Computed values

Nb5Al (Cmmm)
functional: PBEsol
D(E) averaged from about 0.2 eV below to about 0.2 eV above EF: 0.882 states/eV per atom
Voigt–Reuss–Hill shear modulus: 52.50 GPa
Hill-averaged Young's modulus: 142.9 GPa
direction-averaged Drude plasma frequency: 4.724 eV
ρ × λ (directional average): 9.543 10⁻¹⁶ Ω m²
Poisson's ratio (Voigt–Reuss–Hill average): 0.361

La2Rh3Ge (R-3m)
functional: rSCAN
D(E) averaged from about 0.2 eV below to about 0.2 eV above EF: 0.478 states/eV per atom

YLaCu (Cmcm)
functional: HSE12
D(E) averaged from about 0.2 eV below to about 0.2 eV above EF: 0.937 states/eV per atom

SrAuSi (P-6m2)
functional: LDA
D(E) averaged from about 0.2 eV below to about 0.2 eV above EF: 0.540 states/eV per atom
⟨vF⟩: 5.460 10⁵ m/s

NbTaV (Imma), +3% shear strain between [100] and [001]
functional: LDA
D(E) averaged from about 0.2 eV below to about 0.2 eV above EF: 1.300 states/eV per atom

InAl3P4 (I4/mmm), constrained to the InAl3As4 lattice
functional: r2SCAN
D(E) averaged from about 0.2 eV below to about 0.2 eV above EF: 0.480 states/eV per atom

SrLaIr4Ge4 (Cmmm)
functional: vdW-DF-C09
D(E) averaged from about 0.2 eV below to about 0.2 eV above EF: 0.361 states/eV per atom

RhP (rhodium monophosphide) (Pnma), constrained to the CoP lattice
functional: r2SCAN+rVV10
D(E) averaged from about 0.2 eV below to about 0.2 eV above EF: 0.272 states/eV per atom

ZrCo2P2 (P-3m1), +3% uniaxial strain along [11-20]
functional: HSE06
D(E) averaged from about 0.2 eV below to about 0.2 eV above EF: 0.421 states/eV per atom
strain energy per atom: 8.403 meV atom⁻¹
longitudinal stress in uniaxial tension (+) or compression (−): 6.750 GPa

BaGaSi (P-6m2)
functional: HSE06
D(E) averaged from about 0.2 eV below to about 0.2 eV above EF: 0.356 states/eV per atom
⟨vF⟩: 6.060 10⁵ m/s

Zr2AlSb3 (P-4m2)
functional: r2SCAN
D(E) averaged from about 0.2 eV below to about 0.2 eV above EF: 0.337 states/eV per atom
direction-averaged Drude plasma frequency: 3.757 eV
Drude ħω_p (ab-plane component): 4.466 eV
Drude plasma energy ħω_p along the c axis: 1.564 eV
ρ × λ (directional average): 22.80 10⁻¹⁶ Ω m²
resistivity–mean free path product in the basal plane: 16.14 10⁻¹⁶ Ω m²

TiNbWCu (Pmmm)
functional: rev-vdW-DF2
D(E) averaged from about 0.2 eV below to about 0.2 eV above EF: 0.865 states/eV per atom
⟨vF⟩: 3.787 10⁵ m/s

CaNi3ZnAl (P2/m), -1% uniaxial strain along [100]
functional: PBEsol
D(E) averaged from about 0.2 eV below to about 0.2 eV above EF: 0.562 states/eV per atom
strain energy per atom: 0.656 meV atom⁻¹
longitudinal stress in uniaxial tension (+) or compression (−): -1.442 GPa

AuInTe4 (C2/m), (001) biaxial strain, ε = -3%
functional: PBEsol
D(E) averaged from about 0.2 eV below to about 0.2 eV above EF: 0.451 states/eV per atom
strain energy per atom: 21.86 meV atom⁻¹

TiPt6Pd (P4/mmm), (001) biaxial strain, ε = -2%
functional: mTASK
D(E) averaged from about 0.2 eV below to about 0.2 eV above EF: 0.766 states/eV per atom

WSiC2 (Pmn21)
functional: SG4
D(E) averaged from about 0.2 eV below to about 0.2 eV above EF: 0.463 states/eV per atom

SbRh3 (Pm-3m), +2.4% biaxial strain in the (001) plane
functional: r2SCAN
D(E) averaged from about 0.2 eV below to about 0.2 eV above EF: 0.529 states/eV per atom
⟨vF⟩: 3.427 10⁵ m/s
strain energy per atom: 17.76 meV atom⁻¹
mean biaxial stress (tension positive): 7.493 GPa

SnSi3 (Cmcm), (001) biaxial strain, ε = -3%
functional: SG4
D(E) averaged from about 0.2 eV below to about 0.2 eV above EF: 0.171 states/eV per atom
strain energy per atom: 18.55 meV atom⁻¹
mean biaxial stress (tension positive): -3.924 GPa

Cu2GeS2Se (Imm2)
functional: M11-L
D(E) averaged from about 0.2 eV below to about 0.2 eV above EF: 0.040 states/eV per atom

ZrRuAl2 (Cmcm)
functional: r2SCAN
D(E) averaged from about 0.2 eV below to about 0.2 eV above EF: 0.800 states/eV per atom

AuAs (P4/nmm), on the lattice of InAs
functional: rVV10
D(E) averaged from about 0.2 eV below to about 0.2 eV above EF: 0.823 states/eV per atom
⟨vF⟩: 4.486 10⁵ m/s

ZrTiSi2 (Pmn2_1)
functional: rMS-RPBEl
D(E) averaged from about 0.2 eV below to about 0.2 eV above EF: 0.279 states/eV per atom

HfTiRu2 (Fm-3m), ε_biax = +2.4% in the (001) plane, all other strains zero
functional: LDA
D(E) averaged from about 0.2 eV below to about 0.2 eV above EF: 0.243 states/eV per atom

La4Cd3Ga (R-3m), constrained to the La4Zn3Ga lattice
functional: r2SCAN
D(E) averaged from about 0.2 eV below to about 0.2 eV above EF: 1.125 states/eV per atom